- ordered W₀.₅Mo₀.₅N [Pmm2]: DFT-PBEsol density of electronic states g(E) within roughly 0.4 eV on either side of the Fermi level 0.519 states/eV per atom
- SnGe [Imm2], In substituting for Sn (site 1 of 5), 10% In: SCAN (remark: doubtful) density of electronic states g(E) within roughly 0.4 eV on either side of the Fermi level 0.155 states/eV per atom
- TiNbSr₂O₆ [P4/mmm], neutral oxygen-site vacancy (VO) (next to 1 Nb and 1 Ti), supercell of 30 atoms: DFT-PBEsol density of electronic states g(E) within roughly 0.4 eV on either side of the Fermi level 0.306 states/eV per atom
- BiIn₂Ni₆Sb [Pmm2]: DFT-PBEsol density of electronic states g(E) within roughly 0.4 eV on either side of the Fermi level 0.594 states/eV per atom, Hill-averaged shear modulus GH 50.40 GPa, Young's modulus (Voigt–Reuss–Hill average) 134.4 GPa, Hill-averaged Poisson ratio 0.334
- MoW₂ [P3̄m1], neutral molybdenum-site vacancy (VMo), supercell of 27 atoms: r2SCAN+SOC density of electronic states g(E) within roughly 0.4 eV on either side of the Fermi level 0.485 states/eV per atom
- Co₃ZrB₂ [P6/mmm]: DFT-PBE density of electronic states g(E) within roughly 0.4 eV on either side of the Fermi level 0.569 states/eV per atom
- fluorite-type LuH2 [Fm-3m], C substituting for H, 1 in 16: DFT-PBEsol density of electronic states g(E) within roughly 0.4 eV on either side of the Fermi level 0.155 states/eV per atom
- Nb₂Zr₄C₃N₃ [Pm]: r2SCAN+rVV10 density of electronic states g(E) within roughly 0.4 eV on either side of the Fermi level 0.268 states/eV per atom